When an In atom (bonded to 5 O; 3.41 Å from the defect) at an O vacancy (charge +2; the missing O was bonded to 1 In and 2 Ga; nearest metals Ga at 2.4 Å, Zn at 2.7 Å, Ga at 2.7 Å, In at 2.8 Å and Zn at 2.8 Å) in amorphous InGaZnO4 (cooled at 3 K/ps) is calculated with LAK on r2SCAN geometries (remark: such values missed their lab check, which had only other elements; a learned potential made the glass), the QCC C_Q for In-115 is 107 MHz.